DFT results

compound  symmetry  theory  remark  E_form [eV atom⁻¹]
LaHf₂Ir₂ intermetallic  I4/mmm  r2SCAN+SOC  -  -0.91
SrMn₂F₆ (strontium manganese fluoride)  P3̄1m  HSE06 hybrid DFT  -  -3.28
In₂S₂Se  C2/c  TM  doubtful: it includes the strain energy of another functional's geometry  -0.62
Y₄Zn₃Al intermetallic  R3̄m  MACE-MPA-0 (machine-learned potential)  -  -0.39